We ran r²SCAN on V_O near the interface of orthorhombic Hf0.5Zr0.5O2 with its (100) face on amorphous Al2O3 (0.8 Å into the orthorhombic Hf0.5Zr0.5O2 from interface 1, at a site bonded to 1 Al + 1 Hf + 1 Zr) (remark: one site in one model; the same calculation in HSE06 missed its lab check) and found that its ε(+2/+1) − E_VBM (orthorhombic Hf0.5Zr0.5O2) is 3.65 eV and its ε(+1/0) − E_VBM (orthorhombic Hf0.5Zr0.5O2) is 3.90 eV.